crystal  space group  case  theory  remark  core-level Te 3d binding-energy shift (relative to the perfect crystal) [eV]  initial-state part of the Te 3d shift (relative to the perfect crystal) [eV]  final-state (screening) part of the Te 3d shift (relative to the perfect crystal) [eV]
zinc-blende CdTe  F-43m  In on Cd's site next to a vacancy of Te, charge -1, atom: Te with 3 Cd at 2.80 to 2.83 Å and 1 In at 3.10 Å, 3.1 Å from the defect  r2SCAN ΔSCF  such values missed their lab check, which had only other elements  -0.49  -0.43  -0.06